According to TASK on r²SCAN geometries, hexagonal GaN (P63mc) with In substituting for 6.25% of the Ga atoms (2.7×10²¹ cm⁻³) (regularly spaced neutral dopants, constrained to the pristine r2SCAN cell, no SO coupling) (remark: not checked against measurements) has a doping-induced shift of the lowest VBM-derived level of -0.428 eV, a spectral weight of the lowest sublevel of the split valence band edge of 7 %, an energy shift upon doping of the second-lowest component of the split valence band maximum of 0.072 eV and a spectral weight carried by the second-lowest component of the split valence band maximum of 90 %.
At the TASK on r²SCAN geometries level, cubic SrTiO3 (Pm-3m) with Cl on 1.23% of the O sites (6.2×10²⁰ cm⁻³) (periodic array of neutral dopants, at the undoped r2SCAN lattice, no spin-orbit coupling) (remark: not checked against measurements; forms that distort the whole host were lower) shows a doping-induced shift of the lowest VBM-derived level of -0.052 eV, a spectral weight of the lowest sublevel of the split valence band edge of 64 %, an energy shift upon doping of the second-lowest component of the split valence band maximum of 0.001 eV and a spectral weight carried by the second-lowest component of the split valence band maximum of 33 %.
According to TASK on r²SCAN geometries, Si3Ge (P-4m2) with N on 1.04% of the Si sites (3.8×10²⁰ cm⁻³) (ordered alloy, periodic array of neutral dopants, site beside 4 Si, at the undoped r2SCAN lattice, site symmetry m, no spin-orbit coupling) (remark: not checked against measurements; another form is close in energy, and other methods may prefer it) has a doping-induced valence-band-edge shift ΔE_v for the lowest split component (majority spin) of -0.044 eV, a majority-spin spectral weight of the lowest VBM sublevel of 56 %, a majority-spin VB edge shift (doped − undoped), second-lowest split level of 0.040 eV and a majority-spin spectral weight of the second-lowest VBM sublevel of 38 %.
At the HSE06 on r²SCAN geometries level, SiGe (F-43m) with Cd on 6.25% of the Si sites (1.5×10²¹ cm⁻³) (ordered alloy, periodic array of neutral dopants, at the undoped r2SCAN lattice, no spin-orbit coupling) (remark: not checked against measurements) shows a doping-induced shift of the lowest VBM-derived level of -0.759 eV, a spectral weight of the lowest sublevel of the split valence band edge of 26 %, an energy shift upon doping of the second-lowest component of the split valence band maximum of 0.566 eV and a spectral weight carried by the second-lowest component of the split valence band maximum of 70 %.